First-principles data

| compound | symmetry | case | method | result |
|---|---|---|---|---|
| rhombohedral Sb | - | +1.5% biaxial strain in the (10-10) plane | HSE12s | density of states within about 0.2 eV of the Fermi level 0.052 states/eV per atom; energy relative to the unstrained cell 2.495 meV/atom; mean in-plane stress, positive in tension 0.892 GPa |
| Sn7S2Se2Te3 | C2/m | - | r2SCAN | volume 28.7 Å³ per atom |